Calculated properties

We ran harmonic transition-state theory on rev-vdW-DF2 on SiH3CH3* dissociation to SiH2CH3* and H* on C6H6-precovered (1.7 nm⁻²), Si-terminated C54-TiSi2(111) (in-plane cell area 1.82 nm²) (remark: this method missed its lab check on clean surfaces' barriers) and found that its log10 of the reverse rate coefficient in s⁻¹ per surface site at 300 °C, for unit coverages of the reacting species is 9.0.